Formula	Space group	Theory	Remark	Mean electron effective mass [electron masses]
Br<sub>4</sub>Cs<sub>2</sub>Mg	I4/mmm, No. 139	DFT-PBEsol	-	0.36
I<sub>2</sub>Sr<sub>2</sub>Te	R-3m, No. 166	GLLB-SC	-	0.64
B<sub>2</sub>CaGeO<sub>6</sub>	R-3, No. 148	DFT (LDA)	-	1.28
ordered Cs<sub>0.25</sub>Rb<sub>0.25</sub>K<sub>0.5</sub>O	C2, No. 5	SCAN	-	0.96
ordered Sn<sub>0.25</sub>Si<sub>0.625</sub>Ge<sub>0.125</sub>	Pm, No. 6	DFT-r2SCAN	doubtful: the gap is so narrow that the bands may be inverted	0.35
AgTlSe2O8	C2/m	DFT-HSE06	-	0.43
AsCaMg<sub>2</sub>P	P3m1, No. 156	DFT-r2SCAN	-	0.40
ClI<sub>5</sub>In<sub>2</sub>KLa	P1, No. 1	DFT-PBEsol	doubtful	3.88
CuO<sub>6</sub>ScSi<sub>2</sub>	R32, No. 155	DFT-PBEsol	-	0.79
AsNa<sub>2</sub>Rb	Fm-3m, No. 225	DFT-HSE06	-	0.10
AsCs<sub>2</sub>In	Amm2, No. 38	DFT-PBEsol	doubtful: the gap is so narrow that the bands may be inverted	0.42
GeMgN<sub>2</sub>	I-42d, No. 122	DFT-PBEsol	-	0.23